When HGaO2 (α, orthorhombic, Pnma) is measured, the optical gap is 5.27 eV (direct allowed, sol-gel film on quartz annealed at 300 C, UV-VIS absorption). Within DFT-PBEsol, the (010) surface of α-HGaO2 [Pnma] (4.5 Å film) is found to have a theoretical E_g of 2.76 eV.

PtNi2Si4 [R-3m] was studied in DFT-HSE06, where its theoretical E_g equals 0.00 eV.

Within HISS, Cd3AlGa2Bi3Te3 [Cm] is found to have a theoretical E_g of 0.16 eV.

Within DFT-HSE06, the (100) surface of VCuAl [P4/nmm] (7.6 Å slab) is found to have a theoretical E_g of 0.00 eV.

Within BEEF-vdW, V8MoW3Ni4 [I4/mmm] is found to have a theoretical E_g of 0.00 eV.

Within DFT-HSE06, LaAuZnAs2 [P3m1] is found to have a theoretical E_g of 0.00 eV.

Within DFT-HSE06, Li2SrAsH [Cmcm] is found to have a theoretical E_g of 1.86 eV.

Within DFT-HSE06, the (010) surface of HfTi2Sb [Cmcm] (10.0 Å slab) is found to have a theoretical E_g of 0.00 eV.

Within HSEsol, Ge2SnF8 [C2/m] is found to have a theoretical E_g of 4.42 eV.

Experimentally, GaP0.2As0.8 (alloy, F-43m) has a band gap of 1.67 eV (polycrystal, 1e+17 carriers per cm³, 300 K, direct, electroreflectance). Within WC, Ga5PAs4 [I-4m2] is found to have a theoretical E_g of 0.66 eV.

V2Pd3 [Cmcm] was studied in rev-vdW-DF2, where its theoretical E_g equals 0.00 eV.

In experiments on bulk AlSb (F-43m), the band gap is 1.63 eV (300 K). The (010) surface of AlSb [Cm] (4.8 Å slab) was studied in DFT-HSE06, where its theoretical E_g equals 0.00 eV.

The (100) surface of CaNiGe [P4/nmm] (10.3 Å slab) was studied in SCAN+rVV10, where its theoretical E_g equals 0.00 eV.

In experiments on bulk CsVO3 (Pbcm), the optical gap is 3.4 eV (approximate absorption edge). The (010) surface of CsVO3 [Pbcm] (12.1 Å film) was studied in DFT-HSE06, where its theoretical E_g equals 4.53 eV.

The (11-20) surface of RbK5As2 [P3m1] (5.8 Å film) was studied in DFT-HSE06, where its theoretical E_g equals 0.38 eV.

BiBr3 [P21/c] was studied in PBE0@PBE, where its theoretical E_g equals 4.16 eV.